[r2SCAN] LaPdGe (I4₁md), element: Pd: surface energy γ of the lowest-energy face in its most stable termination = 1.04 J/m^2, proportion of palladium on the lowest-energy crystal face as viewed from above = 24 %